{"compound": "(0 1 0)-oriented AlBN2 surface", "space_group": "No. 31", "system": "20.2 Å film", "method": "DFT-r2SCAN", "EA [eV]": 4.66}
{"compound": "(11-20)-oriented Al2GaSb3 surface", "space_group": "No. 156", "system": "6.5 Å film", "method": "DFT-r2SCAN", "EA [eV]": 4.77}
{"compound": "Li2CdZnP2", "space_group": "R3m", "system": "(11-20) surface, 4.2 Å film", "method": "DFT-PBE", "EA [eV]": 2.78}
{"compound": "(0 0 1)-oriented tetragonal scheelite BiO4V surface", "system": "5.8 Å film", "method": "DFT-PBEsol", "EA [eV]": 4.67}
{"compound": "HfZrSe4", "space_group": "C2/m", "system": "sheet, 1 layer", "method": "DFT (LDA)", "EA [eV]": 5.42}
{"compound": "(0 1 0)-oriented HfO2 surface", "space_group": "No. 29", "system": "5.1 Å film", "method": "rSCAN", "EA [eV]": 3.71, "measured": "HfO2 (phase not stated): electron affinity = 2.7 eV"}
{"compound": "(11-20)-oriented IKMgNiO6 surface", "space_group": "No. 149", "system": "10.4 Å film", "method": "DFT-HSE06", "EA [eV]": 5.22}
{"compound": "BiSbSe2Te", "space_group": "No. 166", "system": "atomically thin sheet, 2 layers", "method": "HSE06@PBE", "EA [eV]": 4.57}
{"compound": "(0 1 0)-oriented As2Ga3Sb surface", "space_group": "No. 44", "system": "12.3 Å film", "method": "PW91", "EA [eV]": 4.01}
{"compound": "(0 1 0)-oriented AlO4Ta surface", "space_group": "No. 15", "system": "10.0 Å film", "method": "DFT-PBEsol", "EA [eV]": 3.86}
{"compound": "(10-10)-oriented F6InSc surface", "space_group": "No. 148", "system": "8.1 Å film", "method": "DFT-r2SCAN", "remark": "doubtful: the cells may differ in a second way, such as a distortion that only some of them made, so their differences needn't come from the stated change", "EA [eV]": 4.87}
{"compound": "boehmite (AlHO2)", "space_group": "No. 36", "system": "atomically thin sheet, 3 layers", "method": "PBE+D3", "EA [eV]": 1.23}